DFT results

EuIr2P2 (P3221, No. 154) | r2SCAN | net magnetic moment μ 0.00 Bohr magnetons per atom
Li8TaO6 (P-1, No. 2) | r2SCAN | net magnetic moment μ 0.00 Bohr magnetons per atom
CrIr3 (Pm-3m, No. 221) | r2SCAN | net magnetic moment μ 0.33 Bohr magnetons per atom
cochromite (cobalt chromite) | r²SCAN+U | net magnetic moment μ 0.43 Bohr magnetons per atom; vs experiment: saturation moment per atom 0.0257 μB (spinel)
Ti15VO24 (P1) | r²SCAN+U | net magnetic moment μ 0.00 Bohr magnetons per atom
VW3Se8 (P-6m2) | r²SCAN+rVV10 | net magnetic moment μ 0.08 Bohr magnetons per atom
Cs2V3O8 (P4bm, No. 100) | r²SCAN+U | net magnetic moment μ 0.08 Bohr magnetons per atom
SrCu2O3 (Cmmm, No. 65) | r2SCAN | net magnetic moment μ 0.00 Bohr magnetons per atom
K2MnP2S6 (P21/c, No. 14) | r²SCAN+rVV10 | net magnetic moment μ 0.00 Bohr magnetons per atom
Cu2MnGeSe4 (Pmn21, No. 31) | r2SCAN | net magnetic moment μ 0.00 Bohr magnetons per atom
Ba3SrIrO6 (R-3c, No. 167) | r2SCAN | net magnetic moment μ 0.09 Bohr magnetons per atom
Sr2RhRuO6 (R-3, No. 148) | r2SCAN | net magnetic moment μ 0.30 Bohr magnetons per atom
NaNi(SO4)F (C2/c) | r²SCAN+U | net magnetic moment μ 0.00 Bohr magnetons per atom
nickel metaborate (NiB2O4) (C2/c, No. 15) | r²SCAN+U | net magnetic moment μ 0.00 Bohr magnetons per atom
CrSnSbO6 (P42nm, No. 102) | r²SCAN+U | net magnetic moment μ 0.00 Bohr magnetons per atom
Gd4Mo4O11 (Pbam, No. 55) | r²SCAN+U | net magnetic moment μ 0.00 Bohr magnetons per atom